First-principles data

La3Pt2Si3 [Cmcm] by r²SCAN => interband ε2 (0.5 eV) 44, interband ε2 (0.75 eV) 37, interband ε2 (1 eV) 28, interband ε2 (1.25 eV) 22, interband ε2 (1.5 eV) 18, interband ε2 (2 eV) 14
Li8CdTl3 [Cm] by r²SCAN => interband ε2 (3 eV) 12, interband ε2 (5 eV) 3.1
rhombohedral Zr₂Co₃Ni [R3̄m] by r²SCAN => interband ε2 (0.5 eV) 56, interband ε2 (0.75 eV) 50, interband ε2 (1 eV) 52, interband ε2 (1.25 eV) 47, interband ε2 (1.5 eV) 40, interband ε2 (2 eV) 27
orthorhombic Cu₃AuIn [Imma] by r²SCAN => interband ε2 (0.5 eV) 86, interband ε2 (0.75 eV) 49, interband ε2 (1 eV) 25, interband ε2 (1.25 eV) 17, interband ε2 (1.5 eV) 9.7, interband ε2 (2 eV) 11